Simulation summary

compound & system & theory & remark & result \\
\hline
vacuum-separated Hf$_{0.5}$Zr$_{0.5}$O$_{2}$ (001) slab containing 6 cation planes and constructed from the tetragonal structure (space group P42/nmc) & 3.6 × 3.6 × 5.2 Å cell setting, Hf/Zr ordered in alternate layers, 1 O removed per 26 Å² of each surface and 2 Cl added per atom removed & PBEsol on r²SCAN+rVV10 geometries & not checked against measurements; it may have no barrier to the lower form; only metastable & surface energy σ (mean of both faces, relative to the crystal and free HCl and H2O at 0 K) 1.2 J/m²; E$_{rel}$ w.r.t. bulk monoclinic P21/c, HCl(g) and H$_{2}$O(g) at 0 K 415.9 meV per cation \\
6-cation-layer CeO$_{2}$(100) slab (fluorite, Fm-3m) in vacuum & adsorbate: O as peroxide, atoms added per face per cell: 1, cell area: 29 Å² & PBEsol on r²SCAN+rVV10 geometries & not checked against measurements & surface energy σ (mean of both faces, relative to the crystal and free O2 at 0 K) 1.4 J/m²; excess energy over bulk cubic fluorite (Fm-3m) and gas-phase O$_{2}$ at 0 K 422.1 meV per cation; ΔE$_{rxn}$ for bare film + O$_{2}$ → surface peroxide, per O added (negative if exothermic) -0.480 eV; magnitude of the vacuum-level step across the film 0.00 eV \\